ordered CdSe0.2Te0.8 [R3m], (010) surface, 9.3 Å slab; GGA-PBE; average nearest-neighbour interatomic distance: 2.761 angstrom; slab thickness between the outermost nuclei: 7.550 angstrom; closest atom–atom distance: 2.621 angstrom